Simulation summary

uncovered TiN(100) vs. amorphous Si3N4 functionalized with NH2 at 4.3/nm² and NH at 4.3/nm², initial uptake of RuO4 after the inhibitor ethanol (100 Pa; a full layer wherever it stays), precursor pressure of 10 Pa; transition-state theory on optB88-vdW//r2SCAN+rVV10 (no better than guessing on published processes) (remark: r2SCAN+rVV10 missed its lab check on sticking probabilities; first steps on ideal surfaces, not a film's selectivity; one patch of a glass that a learned potential made; the slab has a lower form; this approach missed its lab check on selectivity; uptake on Si3N4 is rough; uptake on TiN(100) is rough); log10 of the uptake rate on TiN(100) over that on Si3N4 at 150 °C: 7.9; log10 of the uptake rate on TiN(100) over that on Si3N4 at 250 °C: 7.3